chalcopyrite BCuSe<sub>2</sub>; r2SCAN; formation energy -0.19 eV per atom
Li2EuBO4 (I-42m); r2SCAN; largest atomic moment 6.01 μB; magnetisation 0.95 T; lead of parallel spins over the best other order 6 meV per magnetic atom
potassium tetraiodoaurate (No. 14); optB86b-vdW; formation energy -0.53 eV per atom
La3BeScS7 (P63); HSE06; formation energy -2.13 eV per atom